DFT results

When monoclinic CoMnSb₄ in P2/m is calculated with MACE-MPA-0 (machine-learned potential) (remark: without LO-TO splitting), the maximum zone-center phonon frequency (no LO-TO splitting) is 249 cm^-1. When trigonal ordered Ge₀.₅Si₀.₅C in P3m1 (biaxial ε∥ = +3.6%, (112̄0) plane) is calculated with GGA-PBE (remark: without LO-TO splitting), the maximum zone-center phonon frequency (no LO-TO splitting) is 702 cm^-1. We ran PET-MAD-S 1.6+D3(BJ) (machine-learned potential) on tetragonal ordered Sc₀.₅In₀.₅N in I4₁/amd (remark: without LO-TO splitting) and found that its maximum zone-center phonon frequency (no LO-TO splitting) is 516 cm^-1. When B6P in R-3m (at 3 GPa) is calculated with PET-OMat-S (machine-learned potential) (remark: without LO-TO splitting), the maximum zone-center phonon frequency (no LO-TO splitting) is 1053 cm^-1.